Computed values

Compound; System; Theory; Remark; TS energy vs. gas-phase reactant [eV]
reaction Ni(tmeda)Cl2* → NiCl2* + tmeda* on Al/Ni-terminated NiAl(110) precovered with 21.9 Ni per nm²; 1.64 nm² cell, tmeda: tetramethylethylenediamine; r²SCAN+rVV10//rev-vdW-DF2; "the same calculation in rev-vdW-DF2 missed its lab check on clean surfaces' barriers; may include the slab's own magnetism; the path may rise further; only an estimate, as no saddle converged; may be bound too weakly, as this method favours another spin; the top lies below the separated reactants or products"; -2.45